Crystal & Case & Theory & Remark & Result \\
\hline
SiCl$_2$CH$_2$CHCH$_2$* decomposition to CH$_2$CHCH$_2$* + SiCl$_2$* on an Ni-terminated δ-Ni$_2$Si(100) slab with axes labelled so that b < a < c & - & harmonic transition-state theory on r2SCAN+rVV10//rev-vdW-DF2 & the same calculation in rev-vdW-DF2 missed its lab check on barriers & log10 k$_f$(200 °C) in s⁻¹ 1.7; log10 k$_f$(300 °C) in s⁻¹ 3.5; log10 k$_f$(400 °C) in s⁻¹ 4.9; 300 °C reverse rate constant per site at unit coverages, log10(k/s⁻¹) 5.0 \\
InGaZnO$_4$ in a low-density amorphous state at 5.24 g/cm³ & O atom (bonded to 1 In, 1 Ga and 1 Zn; 2.47 Å from the defect) at interstitial H (charge +1; as a hydroxyl; nearest metals Ga at 2.4 Å, In at 2.6 Å, Zn at 3.2 Å, Zn at 3.4 Å and Ga at 3.8 Å) & HSE06 on r2SCAN geometries & such values missed their lab check; a learned potential made the glass; the structure isn't a minimum in HSE06; the sign means little, as η is near 1 & ¹⁷O quadrupolar coupling constant C_Q -4.46 MHz \\
a single Ir adatom on bare TiN(100) & - & transition-state theory on rev-vdW-DF2 with r2SCAN+rVV10's prefactor & the same calculation in r2SCAN+rVV10 missed its lab check on barriers & Γ$_{hop}$ per path in the easiest direction at 25 °C 150 s⁻¹; Γ$_{hop}$ per path in the easiest direction at 100 °C 14000 s⁻¹; Γ$_{hop}$ per path in the easiest direction at 250 °C 2.5e+06 s⁻¹; Γ$_{hop}$ per path in the easiest direction at 400 °C 4.4e+07 s⁻¹ \\
gas-phase reaction GeCl4(NMe3) → GeCl4 + NMe3 & - & PBE0-D3(BJ) & not checked against measurements & bond dissociation enthalpy, ΔH_298 21.9 kJ/mol; ΔrS(298 K, 1 bar) 169 J/(mol K) \\
bare molybdenum (110) substrate & band of the skeletal bend at S bonded to C and three Mo (mixed with the Mo-S stretch of S bonded to C and three Mo; skeletal bend at Mo bonded to 10 Mo and S; one mode per cell) at the reacting site after the step EtSH → SEt* + H* (EtSH dissociates at a bond to H), cell area 1.1 nm² & r2SCAN+rVV10 & such values missed their lab check in r2SCAN+rVV10; the product may have lower forms & harm. freq. 393 cm-1; ν̃_harm with H replaced by ²H 367 cm-1 \\
an isolated pair of neutral Tc and Ag atoms & lowest electronic state found, relative to the separate atoms & scalar-relativistic MP2 & not checked against measurements & interatomic potential at 1 Å 205.4 eV; interatomic potential at 1.1 Å 129.3 eV; interatomic potential at 1.2 Å 82.72 eV; interatomic potential at 1.3 Å 53.47 eV; interatomic potential at 1.5 Å 22.55 eV; interatomic potential at 1.8 Å 5.973 eV \\
wet-etch step in which aqueous F⁻ breaks the Ge-Si bond of the SiGe cluster model GeH(SiH$_3$)F-SiH$_3$ & 3 additional explicit water molecules, 1 M etchant, associative mechanism & ωB97M-V/SMD//B3LYP-D4 & this method missed its lab check; the change with temperature is unreliable; ωB97M-V's barriers for Ge and SiGe are far above those from measured etch rates & ΔG‡(80 °C, largest rise from reactants or any earlier minimum) 154.2 kJ/mol; log10(k$_{Eyring}$/s⁻¹) per bond at 80 °C with 1 mol/L etchant -9.9 \\
the gas-phase oxidative addition Ru(cymene) + H2O → RuH(cymene)(OH) & cymene: p-cymene & ωB97X-D3(BJ) & - & Ru Hirshfeld charge (product) 0.34 e \\